First-principles data

At the WC level, a sheet of Hf4S3Te3Se2 (+2% biaxial strain in its plane) shows a VBM depth below vacuum of 5.1 eV.
According to PW91, a two-dimensional (2D) nanosheet of TiSnS4 (under an in-plane biaxial strain of +2%) has a VBM depth below vacuum of 6.6 eV.
At the DFT (r2SCAN) level, a sheet of PbSe (+2.4% biaxial strain in its plane) shows a VBM depth below vacuum of 4.9 eV.
According to DFT (PBEsol), a two-dimensional (2D) nanosheet of ZnTeO4 has a VBM depth below vacuum of 8.1 eV.
According to AM05, a sheet of SnPbSSe (remark: doubtful) has a VBM depth below vacuum of 3.7 eV.
At the HSE06@PBE level, a sheet of ZrSSe (remark: doubtful) shows a VBM depth below vacuum of 6.2 eV.
At the DFT (r2SCAN) level, a two-dimensional (2D) nanosheet of GeSb2S2Te2 (under an in-plane biaxial strain of +1.6%) (remark: doubtful) shows a VBM depth below vacuum of 6.5 eV.
At the DFT (PBE) level, a two-dimensional (2D) nanosheet of SnMoS4 shows a VBM depth below vacuum of 5.9 eV.
At the PBE+D4 level, a sheet of Bi2Te2S (+1% biaxial strain in its plane) shows a VBM depth below vacuum of 5.5 eV.
At the DFT (PBE) level, a sheet of CrMoO6 (remark: doubtful) shows a VBM depth below vacuum of 8.2 eV.
At the SCAN level, a two-dimensional (2D) nanosheet of Sn2SSe (remark: doubtful) shows a VBM depth below vacuum of 4.6 eV.
According to PBE0@PBE, a two-dimensional (2D) nanosheet of GeSb2S4 (remark: doubtful) has a VBM depth below vacuum of 6.6 eV.
At the PBE+D3(BJ) level, a two-dimensional (2D) nanosheet of GaTe (gallium telluride) shows a VBM depth below vacuum of 4.9 eV.
According to HSE06@PBE, a two-dimensional (2D) nanosheet of HfSn2S5Se (remark: doubtful) has a VBM depth below vacuum of 6.9 eV.
According to SCAN, a two-dimensional (2D) nanosheet of SnO (tin monoxide) (in the CdO lattice) has a VBM depth below vacuum of 5.6 eV.
At the r2SCAN+SOC level, a sheet of Bi2SbAsSe3Te3 (+2% biaxial strain in its plane) (remark: doubtful) shows a VBM depth below vacuum of 5.7 eV.
According to DFT (PBE), a two-dimensional (2D) nanosheet of AlBAs2 has a VBM depth below vacuum of 5.1 eV.
At the HSE06@PBE level, a two-dimensional (2D) nanosheet of As2Te3 (arsenic telluride) shows a VBM depth below vacuum of 4.9 eV.
According to DFT (LDA), a two-dimensional (2D) nanosheet of WMoS4 (+1.5% in-plane uniaxial strain perpendicular to the shortest lattice vector) has a VBM depth below vacuum of 6.0 eV.
At the DFT (PBEsol) level, a two-dimensional (2D) nanosheet of Pb2SSe (remark: doubtful) shows a VBM depth below vacuum of 4.3 eV.
According to HSE06@PBE, a two-dimensional (2D) nanosheet of W2SSe3 (remark: doubtful) has a VBM depth below vacuum of 5.6 eV.
According to HSE06@PBE, a two-dimensional (2D) nanosheet of Sn2PtS2Se4 (under an in-plane biaxial strain of +0.8%) has a VBM depth below vacuum of 6.3 eV.
According to DFT (r2SCAN), a two-dimensional (2D) nanosheet of HfSnS4 has a VBM depth below vacuum of 6.9 eV.
At the PW91 level, a two-dimensional (2D) nanosheet of SnBiSbTe4 shows a VBM depth below vacuum of 5.1 eV.